DFT results

Compound  Space group  Case  Functional  Remark  Result  observed
diamond (C)  -  substitutional Si dopant, 1 in 32  PBE0@PBE  -  calculated widest gap near the Fermi level 5.445 eV; calculated gap between filled and empty levels 5.445 eV  undoped C (diamond, Fd-3m): band gap 5.4 eV (300 K)
Sc2S2Se  I-4m2  (100) face, 7.5 Å film  r²SCAN+D3(BJ)  doubtful: it includes the strain energy of another functional's geometry  surface energy 0.60 J/m2  -
Zr2Sn2Se5S3  -  sheet  PBEsol  -  work function 6.06 eV  -
A15 Nb3Si  Pm-3n  -  r2SCAN  doubtful: the average over energy may be far from the value at the Fermi level itself, and can even change the other way  density of states within about 0.4 eV of the Fermi level 0.995 states/eV per atom  -
2H-SiC  P6_3mc  P dopant on a Si site, 1 in 18  PBE  -  lattice constant a 3.094 Å; lattice constant c 5.048 Å; mean distance from the doped site to its 4 nearest neighbours 1.837 Å; change in volume per atom -0.389 %  -
Mg6GaSb  Pmm2  neutral Mg-on-Sb antisite, 32-atom cell, from the pure elements  PET-MAD-S 1.6 (machine-learned potential)  -  formation energy 0.43 eV  -
Ge2SnSiO8  Pmmm  -  PBE  -  hole mass (harmonic mean over directions) 1.492 m_e  -
B2 MgAu  Pm-3m  (110) face, 18.7 Å film  PBEsol  doubtful: it includes the strain energy of another functional's geometry  surface energy 0.97 J/m2  -
zirconium titanium nitride ZrTi2N3  P-3m1  neutral interstitial H atom, 24-atom cell  rSCAN  -  density of states within about 0.4 eV of the Fermi level 0.364 states/eV per atom  -
CsCl-type RuSi  Pm-3m  (110) surface, 10.3 Å film  PBE  doubtful: it includes the strain energy of another functional's geometry  surface energy 1.56 J/m2  -
Ti  Fm-3m  (110) surface, 4.3 Å film  r2SCAN  -  surface energy 2.00 J/m2  Ti (P63/mmc): mean surface energy 1.7 J/m²
CuGaS2  P3m1  -  PBEsol  -  lattice constant a 3.731 Å; lattice constant c 6.137 Å; density 4.430 g/cm³; mean distance to the nearest neighbour 2.231 Å; shortest distance between two atoms 2.199 Å  CuGaS2 (gallite, I-42d): density 4.36 g/cm³
ordered Mg0.5Zn0.5  C2/m  (001) face, 13.8 Å film  PBE  -  density of states within about 0.2 eV of the Fermi level 0.359 states/eV per atom  -
Ir-Cu-Al compound IrCu6Al  P4/mmm  Ru dopant on an Ir site, 1 in 4  PBE  -  lattice constant a 3.734 Å; lattice constant c 7.202 Å; mean distance from the doped site to its 12 nearest neighbours 2.616 Å; change in volume per atom -0.086 %  -
Sc2InY2N5  Immm  (010) surface, 4.7 Å film  LDA  -  electron affinity 2.99 eV  -
CrAsBr  P3m1  Se substituting for Br, 1 in 9  rev-vdW-DF2  -  substitution energy 0.65 eV  -